DFT results

Formula, Case, Theory, Remark, Average M–O_4c bond length on the positive polar face [angstrom], Average Bader charge on O atoms bonded to 4 cations at the positively polarized surface [e]
free-standing (001) slab of polar orthorhombic (Pca21) Hf₀.₅Zr₀.₅O₂ with 6 cation layers, "polar axis c, Hf and Zr in alternate planes, with 1 × (O replaced by N on the positive face and H⁺ added on the negative face) per 26 Å² cell", r2SCAN+rVV10, not checked against measurements, 2.20, -1.37